Calculated properties

compound, system, method, remark, result
"Si(100)-(2×1) where each dimer bears one OH on one atom and one H on the other, the OH all on the same side of the row", "one impact of a neutral 25 eV Ar atom, θ = 0°, aim point 0.1 Å from the topmost Si atom, impact parameters 0.97 Å to H at 2.0 Å above the top and 0.73 Å to O at 1.5 Å above the top, T = 0 K, depth positive below the host's topmost atom and negative above", r²SCAN molecular dynamics, "one trajectory, not a mean", depth of the projectile (at 39.3 fs) -1.71 Å; depth of the projectile (at 53 fs) -1.19 Å; depth of the projectile (at 128.1 fs) -1.19 Å; depth of the projectile (at 209.5 fs) -2.23 Å; depth of the projectile (at 247.2 fs) -2.84 Å; depth of the projectile (at 313.6 fs) -4.04 Å
"fluorinated monoclinic HfO2(-111), with 18.3 F per nm²", "one impact of a neutral 50 eV Ar atom, incident along the normal, on a line that passes 1.88 Å from F 1.8 Å above the top and 1.18 Å from F 1.2 Å above the top, slab at 0 K, depths below the host's highest atom, negative above it", r²SCAN molecular dynamics, "one trajectory, not a mean", depth of the projectile (at 0.8 fs) -4.40 Å; depth of the projectile (at 5 fs) -3.75 Å; depth of the projectile (at 9.2 fs) -3.10 Å; depth of the projectile (at 13.5 fs) -2.45 Å; depth of the projectile (at 18.3 fs) -1.81 Å; depth of the projectile (at 23.7 fs) -1.19 Å
F/W(110) with 14.2 F per nm² added to the bare surface, "one impact of a neutral 15 eV Ar atom, normal incidence (polar angle 0°), impact parameter 0.1 Å to the highest atom (F), 0.08 Å to F 1.6 Å above the top and 1.37 Å to W at the top, slab temperature 0 K, depths below the host's topmost atom, negative above", r²SCAN molecular dynamics, "one trajectory, not a mean", depth of the projectile (at 75.9 fs) -3.49 Å; depth of the projectile (at 92.2 fs) -4.05 Å
β-Si3N4(0001) with 6.0 NH2 and 6.0 NH per nm², "one impact of a neutral 50 eV Ar atom, incident along the normal, aimed at a point 0.1 Å from the highest Si atom, on a line that passes 0.52 Å from H 0.9 Å above the top and 0.98 Å from N at the top, slab at 0 K, depths below the host's highest atom, negative above it", r²SCAN molecular dynamics, "one trajectory, not a mean", depth of the projectile (at 0.8 fs) -3.78 Å; depth of the projectile (at 5 fs) -3.13 Å; depth of the projectile (at 9.2 fs) -2.48 Å; depth of the projectile (at 13.4 fs) -1.84 Å; depth of the projectile (at 17.9 fs) -1.22 Å; depth of the projectile (at 23.2 fs) -0.60 Å
chlorine-terminated Si₀.₅Ge₀.₅ (100) in the 2×1 reconstruction with singly capped dimer atoms, "one impact of a neutral 35 eV Ar atom, normal incidence, aimed 0.1 Å from the highest Si atom, on a line passing 0.64 Å from an Cl 1.9 Å above the top and 0.10 Å from an Si at the top, slab at 0 K, at the moment of greatest force on the projectile", r²SCAN molecular dynamics, "the slab is thin for this impact; one trajectory, not a mean", "depth of the projectile (below the host's highest atom, negative above it) -3.00 Å"
free sheet of graphene, "one impact of a neutral 50 eV Ar atom, θi = 55° from the normal, impact parameters b1 = 1.92 Å and b2 = 1.27 Å (both top-layer C), Ts = 0 K, depth = 0 at the topmost host atom, negative above", r²SCAN molecular dynamics, "one trajectory, not a mean", depth of the projectile (at 0.8 fs) -3.40 Å; depth of the projectile (at 5 fs) -3.03 Å; depth of the projectile (at 9.2 fs) -2.66 Å; depth of the projectile (at 13.4 fs) -2.29 Å; depth of the projectile (at 17.6 fs) -1.94 Å; depth of the projectile (at 21.9 fs) -1.63 Å
adsorbate-free amorphous Al₂O₃, "one impact of a neutral 25 eV H atom, normal impact, 0.1 Å off the highest Al site, straight-line path 0.10 Å from an Al 0.5 Å beneath the top and 1.69 Å from an O at the top, slab temperature 0 K, depth zero at the host's top atom, positive beneath and negative above it", r²SCAN molecular dynamics, "one trajectory, not a mean; a learned potential made the glass", depth of the projectile (at 5.7 fs) -0.77 Å; depth of the projectile (at 6.7 fs) -1.35 Å; depth of the projectile (at 7.6 fs) -1.94 Å; depth of the projectile (at 8.6 fs) -2.52 Å
bare MgO(100) slab, "one impact of a neutral 25 eV Ar atom, normally incident, impact parameters 0.62 Å (O, at the top) and 1.48 Å (Mg, at the top), 0 K, depth zero at the highest host atom, positive inward, negative outward", r²SCAN molecular dynamics, "one trajectory, not a mean", depth of the projectile (at 1.2 fs) -3.77 Å; depth of the projectile (at 7.1 fs) -3.12 Å; depth of the projectile (at 13 fs) -2.47 Å; depth of the projectile (at 19.1 fs) -1.82 Å; depth of the projectile (at 26.1 fs) -1.19 Å; depth of the projectile (at 42.1 fs) -0.52 Å
WSe₂ (monolayer), "one impact of a neutral 15 eV Ar atom, normal incidence, aimed 0.1 Å from the highest atom (Se), path passing 0.10 Å from Se at the top and 1.81 Å from W 1.7 Å below the top, slab at 0 K, depth below the host's highest atom (negative above)", r²SCAN molecular dynamics, "one trajectory, not a mean", depth of the projectile (at 68.4 fs) -2.41 Å; depth of the projectile (at 86.9 fs) -3.04 Å; depth of the projectile (at 105.4 fs) -3.67 Å